Calculated properties

At the mTASK level, a (100) slab of monoclinic SrCa4S5 (C2/m) (thickness t = 5.8 Å) shows an E_vac − E_CBM of 0.6 eV.
According to HSE06 hybrid DFT, the (010) surface of Sr2InReO6 (P21/c) (11.5 Å film) has an E_vac − E_CBM of 3.4 eV.